First-principles data

evGW0 run on chalcopyrite magnesium silicon diphosphide finished: theoretical band gap E_g = 2.40 eV [measured: band gap 2.03 eV (chalcopyrite, 298 K, pseudodirect, E perpendicular to c, photoconductivity)]
r2SCAN run on Al4As2O9 [No. 55] finished: density ρ = 3.95 g/cc, E_hull (compound itself excluded from the hull) = -3 meV/atom, E_coh per atom = 5.68 eV atom⁻¹
r2SCAN run on PrMgGe [No. 129] finished: K_0 = 64 GPa
r2SCAN run on TiCu3Zn [No. 63] finished: formation enthalpy = -0.13 eV atom⁻¹
LDA run on (010) TaSn2 surface [No. 70] finished: work function = 4.39 eV
r2SCAN+rVV10 run on La5BiTe4 [No. 139] finished: density ρ = 6.86 g/cc, E_hull (compound itself excluded from the hull) = 3 meV/atom, E_coh per atom = 5.11 eV atom⁻¹, total density of states (TDOS) at E_F = 0.61 per eV per atom
r2SCAN+rVV10 run on (221) rock-salt cadmium(II) telluride surface [No. 225] (remark: perhaps lowered by a distortion) finished: surface energy γ = 0.47 J/m^2
r2SCAN run on (131) MnPd2 surface [No. 65] finished: surface energy γ = 1.50 J/m^2
G0W0 with spin-orbit coupling run on Mg2HgCdS4 [I-42m] finished: theoretical band gap E_g = 3.06 eV
r2SCAN+rVV10 run on K7NaPb4Cl16 [No. 8] finished: magnetic moment per atom = 0.00 Bohr magnetons per atom
r2SCAN run on (001) Tb2MgGa2 surface [No. 127] finished: surface energy γ = 1.40 J/m^2
HSE06 run on ilmenite cadmium metastannate finished: theoretical smallest valence-to-conduction band separation at the same k-point = 2.87 eV, theoretical band-gap energy (incl. SOC) = 2.79 eV [measured: band gap 3.07 eV (ilmenite)]
a search for hops corrected in HSE06 (with a learned potential, which alone relaxed some or all structures) run on BaY2PtO5 [No. 127], ion: Cu, by: interstitial, directions: 1 (remark: here with no correction for the supercell's size) finished: HSE06-calculated migration energy E_m of Cu_i along the easiest route = 0.461 eV
r2SCAN run on Sc5Sb4Se [Immm] finished: surface energy of the most stable facet and termination = 0.53 J/m^2
r2SCAN run on (0001) OsSb surface [No. 194] finished: surface energy γ = 1.00 J/m^2
r2SCAN+rVV10 run on (110) Y5Al3C4 surface [No. 127] finished: surface energy γ = 1.53 J/m^2